1. BiSbTe$_3$ (P2/m, #10), zinc at the bismuth position, an ordered alloy: r2SCAN+rVV10 Bader charge of the Zn atom (defect charge -1) 0.56 e
2. gaseous SiCl3(OPh), name: trichloro(phenoxy)silane: G0W0@ωB97X-D3(BJ)//ωB97X-D3(BJ) binding energy of occupied level 7 (counted from the highest, with levels of like energy grouped) 12.9 eV, binding energy of occupied level 8 (counted from the highest, with levels of like energy grouped) 12.9 eV, binding energy of occupied level 9 (counted from the highest, with levels of like energy grouped) 12.9 eV, binding energy of occupied level 10 (counted from the highest, with levels of like energy grouped) 13.2 eV, binding energy of occupied level 11 (counted from the highest, with levels of like energy grouped) 13.2 eV, binding energy of occupied level 12 (counted from the highest, with levels of like energy grouped) 14.4 eV
3. interstitial O near SiO$_2$ on the (0001)/(000-1) faces of 4H-SiC, model 3, 5.6 Å into the 4H-SiC from interface 1, the Si face, (0001), of 4H-SiC against SiO2, bonded to 1 C + 2 Si at charge +2, bonded to 4 Si at charge -2: TASK (remark: one site in one model; its depth differs with its charge; the same calculation in HSE06 missed its lab check) transition level above valence band of 4H-SiC (+1/0) 0.08 eV, transition level above valence band of 4H-SiC (0/-2) 2.21 eV
4. diamond cubic Si (Fd-3m), Se on Si's site next to interstitial H, charge 0, spin 1/2, about C3v symmetry, nucleus: Si with 4 Si at 2.35 to 2.36 Å, 5.84 Å from the atom with the most spin, mean of 3 alike: DD-PBE0 on HSE06 geometries (remark: the cell is far too small for this state) net spin on the atom (in its Voronoi cell) 0.004 electrons
5. low-cristobalite SiO$_2$(101) (single-silanol coverage: 4.9 nm⁻²), band of the symmetric Ga-O stretch of OH bonded to Ga (mixed with the Ga-O stretch of O bonded to Ga and Si; one mode per cell) at the reacting site before the step Ga-O-H* + HfCl4 → Ga-O-HfCl3* + HCl (earlier: GaMe3 binds at O-H and loses Me as CH4, then H2O replaces the grafted group's Me with OH, releasing CH4 (twice)), 1.6 nm² cell: DFT-PBEsol (remark: not checked against measurements; another conformer than in r2SCAN+rVV10; less sure, as it couples to atoms that were held; rough, from few k-points) infrared intensity (per cell, summed over both in-plane directions) 78 km/mol
6. (V_O + H) near the interface of monolayer MoS$_2$ with an overlying amorphous SiO$_2$ film, 1.8 Å into the amorphous SiO2 from interface 1: HSE06+D3(BJ) (remark: one site in one model; the passivant doesn't stay bonded at the defect; this method missed its lab check) isotropic Mo-95 hyperfine coupling of the atom with the most spin (charge state +2) 55.1 MHz
7. platinum (Fm$\bar{3}$m, #225), [011] step on the (100) surface, unreconstructed, one layer high, from the vicinal (5 -1 1) surface with terraces 6.9 Å wide: LDA on rescaled PBEsol geometries (remark: such dipoles came out smaller than the few measured ones) step dipole moment per period (positive if it lowers the work function) 0.052 D
8. wurtzite AlN co-doped with Ca (16.7% of cation sites) and Ge (16.7% of cation sites), stress-free, one quasi-random Al32Ca8Ge8N48 cell, lowest unconstrained path found for polarization reversal in 48 formula units: DFT-PBEsol (remark: not checked against measurements) switching barrier 58.4 meV per formula unit
9. single Mg adatom on 1L-MoTe$_2$, unreacted with the surface: HSE06+D3(BJ)//r2SCAN+rVV10 (remark: the same calculation in r2SCAN+rVV10 missed its lab check) binding energy against the free atom (positive if bound) 0.48 eV
10. a free-standing (111) film of 10 cation layers cut from polar orthorhombic (Pca21) HfO2, polar axis c, with 4 H2O taken up on each face and 1 × (H⁺ taken off on the positive face and H⁺ added on the negative face) per 45 Å² cell: r2SCAN+rVV10 (remark: not checked against measurements) mean cation Bader charge in cation layer 1 (counted from the polarization's positive face) 2.66 e, mean cation Bader charge in cation layer 2 (counted from the polarization's positive face) 2.66 e, mean cation Bader charge in cation layer 3 (counted from the polarization's positive face) 2.66 e, mean cation Bader charge in cation layer 4 (counted from the polarization's positive face) 2.66 e, mean cation Bader charge in cation layer 5 (counted from the polarization's positive face) 2.66 e, mean cation Bader charge in cation layer 6 (counted from the polarization's positive face) 2.66 e
11. amorphous In-Zn oxide (In:Zn = 1:3), O atom (bonded to 4 Zn; 2.75 Å from the defect) at an O vacancy holding one H (charge -1; as H on metal; the missing O was bonded to 1 In and 3 Zn; nearest metals Zn at 1.3 Å, In at 2.0 Å, Zn at 2.1 Å, Zn at 2.3 Å and Zn at 3.1 Å): DFT (r2SCAN) (remark: not checked against measurements; a learned potential made the glass; it may ionize in a larger cell; metals trap two of the electrons, and in HSE06 such forms are almost never as stable as charge +1; without the cell's charged background, about 0.2 eV higher per unit of positive charge; with the core hole its sign may differ) initial-state O 1s binding-energy shift (relative to its element's mean in the defect-free film) -0.21 eV, initial-state O 1s binding-energy shift (relative to the same atom without the defect) 0.07 eV
12. non-crystalline In-Ga oxide of metal composition In:Ga = 3:1, O atom (bonded to 2 In and 1 Ga; 4.00 Å from the defect) at interstitial H (charge +1; as a hydroxyl; nearest metals Ga at 2.2 Å, In at 2.6 Å, In at 2.6 Å, In at 2.7 Å and In at 2.7 Å): DFT (r2SCAN) (remark: such values missed their lab check; a learned potential made the glass) quadrupole coupling C_Q of ¹⁷O 4.90 MHz, field-gradient asymmetry η 0.59
13. O DB with two Al back bonds near the amorphous Al$_2$O$_3$/monolayer WSe$_2$ interface, 1.5 Å into the amorphous Al2O3 from interface 1: HISS (remark: one site in one model; one charge is only metastable; includes a wider rearrangement of the stack; the same calculation in HSE06 missed its lab check) transition level above valence band of monolayer WSe2 (0/-1) -0.29 eV
14. a-HfAl$_2$O$_5$, reaction Hf-O + H2 → Hf-H + H-O of one molecule with one Hf-O bond, at one 2.09 Å bond picked for a low transition state, with the attacked Hf bonded to 6 O, and the leaving O to 2 Al and 1 Hf at angles of 99° and 111° to the bond: r2SCAN+rVV10 (remark: this method missed its lab check on reaction energies; a learned potential made the glass; other bonds change too; the search is unsure in glasses with a metal; the attacked bond doesn't fully break) reaction energy (from the free gas and the empty glass, negative if favourable) 0.97 eV
15. gas-phase ion-pair formation e⁻ + Mo(CO)5(NMe3) → Mo(CO)4(NMe3)⁻ + CO⁺ + e⁻: ωB97M-V//ωB97X-D3(BJ) (remark: not checked against measurements) thermochemical threshold energy at 0 K 14.66 eV
16. clean W(110), band of the skeletal bend at W bonded to S and 10 W (mixed with the skeletal bend at S bonded to C and three W; W-S stretch of S bonded to C and three W; one mode per cell) at the reacting site after the step EtSH → SEt* + H* (EtSH dissociates at a bond to H), 1.1 nm² cell: DFT-PBEsol (remark: not checked against measurements; the product may have lower forms) infrared intensity (per cell, field normal to the surface) 0.0 km/mol
17. the reaction Si3H8* → SiH3SiHSiH3* + H* on Co/Si-terminated CoSi(100) precovered with 2.6 acac per nm², 1.56 nm² cell, acac: acetylacetonate: rev-vdW-DF2 Si-H distance in the transition state (breaking bond) 2.83 Å, magnitude of the transition state's imaginary frequency (rigid slab) 451 cm-1, net Bader charge on the adsorbate in the transition state -0.29 e, zero-point correction to the forward barrier -0.06 eV
18. 4H-SiC (P63mc), Mg on Si's site next to a vacancy of C, 4H polytype, charge 0, Cs symmetry, local vibrational mode: the 2nd highest of 3, mostly of atoms other than the defect's Mg, in a phonon gap: DFT (r2SCAN) (remark: its lab check passed, but had no case like this) isotope shift of the harmonic wavenumber (²⁶Mg in place of ²⁴Mg at the defect's Mg) -1.3 cm-1
19. the reaction HI* + Cl* → HCl* + I* on Rh(111) precovered with 6.0 Cl per nm², 1.01 nm² cell: rev-vdW-DF2 (remark: the barrier may be too low, as DFT didn't follow the whole path; DFT didn't follow the whole path) I-H distance in the transition state (breaking bond) 1.71 Å, H-Cl distance in the transition state (forming bond) 2.00 Å, magnitude of the transition state's imaginary frequency (rigid slab) 59 cm-1, net Bader charge on the adsorbate in the transition state -0.17 e, zero-point correction to the forward barrier -0.01 eV
20. shorted capacitor of polar (Pca21) Hf0.5Zr0.5O2 (001) on Ti-ended TiN(111) and under Au(111), 8 cation planes thick, ordered alloy, rock-salt TiN and fcc Au strained to fit the film, abrupt single-domain model, polarization counted from cubic fluorite: TASK on r2SCAN+rVV10 geometries (remark: not checked against measurements; an electrode reconstructed) difference between the polarities in the two interfaces' mean electron barrier (polarized up minus down) 1.12 eV
21. cubic scandium sesquioxide, beryllium at the scandium position, on the 24d site with 6 O neighbours at a mean 2.12 Å: DFT (r2SCAN) Bader charge of the Be atom (defect charge +3) 1.76 e, Bader charge of the Be atom (defect charge +2) 1.76 e, Bader charge of the Be atom (defect charge +1) 1.77 e, Bader charge of the Be atom (defect charge -1) 1.76 e
22. amorphous In-Ga-Zn oxide (In:Ga:Zn = 2:3:1), O atom (bonded to 2 In, 1 Ga and 1 Zn; 2.97 Å from the defect) at an O vacancy (charge +2; the missing O was bonded to 1 In and 2 Ga; nearest metals Ga at 2.2 Å, In at 2.2 Å, Ga at 2.8 Å, Zn at 3.0 Å and In at 3.1 Å): DFT (r2SCAN) (remark: not checked against measurements; a learned potential made the glass; without the cell's charged background, about 0.2 eV higher per unit of positive charge; with the core hole its sign may differ) initial-state O 1s binding-energy shift (relative to its element's mean in the defect-free film) 0.65 eV, initial-state O 1s binding-energy shift (relative to the same atom without the defect) 0.27 eV
23. indium monophosphide, indium-on-phosphorus antisite defect, charge +1, spin 3/2, about Td symmetry, nucleus: P with 4 In at 2.55 to 2.56 Å, 8.38 Å from the atom with the most spin, mean of 12 alike: hybrid DFT (HSE06) net spin on the atom (in its Voronoi cell) 0.015 electrons, net s spin on the atom (in its PAW sphere) 0.001 electrons, net p spin on the atom (in its PAW sphere) 0.008 electrons
24. (0001) surface of β-Si$_3$N$_4$ bearing 6.0 NH$_2$ and 6.0 NH per square nanometer, band of the bend of NH bonded to two Si (the highest in wavenumber of 3 such; one mode per cell) at the reacting site after the step N-H* + HfI4 → N-HfI3* + HI, 1.5 nm² cell: r2SCAN+rVV10 (remark: not checked against measurements; the product may have lower forms) infrared intensity (per cell, field normal to the surface) 0.0 km/mol
25. the reaction HCOOH* → CHOH* + O* on Mo(321) precovered with 3.6 N(CH3)2 per nm², 1.11 nm² cell: optB88-vdW//rev-vdW-DF2 (remark: the same calculation in rev-vdW-DF2 missed its lab check on clean surfaces' barriers; an adsorbed state may be short-lived) reverse activation barrier from the separately adsorbed products 1.37 eV
26. gas-phase dissociative ionization e⁻ + CoH(cod) → Co(cod) + H⁺ + 2 e⁻, cod: 1,5-cyclooctadiene: r2SCAN-D4//ωB97X-D3(BJ) (remark: not checked against measurements; a ground state's spin is unsure) thermochemical threshold energy at 0 K 16.11 eV
27. additional F atom in a-Ru$_{70}$Ta$_{30}$, mean over cells: DFT (r2SCAN) (remark: not checked against measurements; an unconverged hop may be higher; a learned potential made the glass) zero-point correction to the activation energy of permeation (from F2 gas) 0.01 eV
28. third intermediate in the aqueous cleavage of the Si-O bond of Si(OH)F2-OSiH3 (a cluster model of SiO2) by acid hydrolysis with H3O⁺, 6 further explicit waters, etchant at 1 mol/L, associative path; at this point: adduct: B3LYP-D4/C-PCM Si-O distance (bond to the leaving group) 1.952 Å
29. Al7BN8 (Cm), Ce on B's site, an ordered alloy: DD-RSH-CAM (remark: less sure for a partly filled d or f shell; not checked against measurements) transition level above valence band (+1/0) 2.78 eV, transition level below conduction band (+1/0) 3.12 eV
30. InGaZnO$_4$ (amorphous, surface OH: 6.9 nm⁻²), band of the bend of OH bonded to two Zn (mixed with the bend of OH bonded to Ga; the higher in wavenumber of 2 such; one mode per cell) at the reacting site before the step O-H* + O-AlMe2* → (O)2AlMe* + CH4 (earlier: AlMe3 monomer binds at O-H and loses Me as CH4), 1.2 nm² cell: rev-vdW-DF2 (remark: such values missed their lab check in r2SCAN+rVV10; one small patch, and a learned potential made the glass) harmonic wavenumber 865 cm-1
31. aluminium nitride, nitrogen vacancy adjacent to germanium at the aluminum position, net spin 1 μB at charge -1 and 0 μB at charge -2, in a metastable form at charge -1: DD-r2SCAN + one-dimensional multiphonon theory with HSE06 coupling (remark: one charge is never the lowest (negative U); a lower electronic state was found; other routes probably dominate; depends on where the coupling is taken; such values missed their lab check badly, and real capture can be far faster) direct multiphonon capture cross-section at 300 K (electron capture at charge -1) 6.3e-22 cm²
32. the reaction Al(CH3CH(CH2)CH3)3* → Al(CH3CH(CH2)CH3)2* + CH3CH(CH2)CH3* on Al/Sc-terminated Al3Sc(111) precovered with 15.3 Al per nm², 2.03 nm² cell: harmonic transition-state theory on RPBE//rev-vdW-DF2 (remark: the surface itself rearranges; an adsorbed state may be short-lived; the layer rearranges into a higher form than its reference, and a lower one may exist; no saddle, as the path falls straight to the products; may be too fast, as any rise to the separated fragments isn't counted; the reactant is unbound in this method, so this means little) log10 of the forward rate constant in s⁻¹ (200 °C) 12.0, log10 of the forward rate constant in s⁻¹ (300 °C) 12.0, log10 of the forward rate constant in s⁻¹ (400 °C) 12.0